formula & symmetry & case & functional & remark & result \\
\hline
the gas-phase dissociative ionization e⁻ + Mo(NtBu)2(NMe2)2 → Mo(NtBu)(NMe2)2 + NtBu⁺ (rearranged) + 2 e⁻ & - & - & B2GP-PLYP-D3(BJ)//ωB97X-D3(BJ) & not checked against measurements; a ground state's spin is unsure & reaction threshold energy from thermochemistry at 0 K 11.30 eV \\
L12 VRh3 & - & averaged over orientations, single crystal with fully diffuse surfaces & RPBE + a Boltzmann size-effect model & not checked against measurements; its bulk resistivity comes from a calculation that missed its lab check & ρ(295 K) of a square wire, w = h = 5 nm 30.5 micro-ohm cm; ρ(295 K) of a square wire, w = h = 10 nm 21.2 micro-ohm cm; ρ(295 K) of a square wire, w = h = 20 nm 16.5 micro-ohm cm; ρ(295 K) of a square wire, w = h = 50 nm 13.7 micro-ohm cm \\
fcc Ir & Fm-3m & vanadium (V, which isn't a vacancy) on Ir's site & r2SCAN & the same calculation in PBEsol missed its lab check & isotropic elastic dipole (positive for lattice expansion) -3.3 eV \\
amorphous Ga2O3 (a-Ga2O3) & - & Ga atom (bonded to 4 O; 3.74 Å from the defect) at interstitial H (charge +1; as a hydroxyl; nearest metals Ga at 2.4 Å, Ga at 2.5 Å, Ga at 2.7 Å, Ga at 3.1 Å and Ga at 3.3 Å) & LAK on r²SCAN geometries & such values missed their lab check; a learned potential made the glass; includes a lasting rearrangement of the glass; the sign means little, as η is near 1 & ⁷¹Ga NMR quadrupolar coupling parameter C_Q 20.5 MHz \\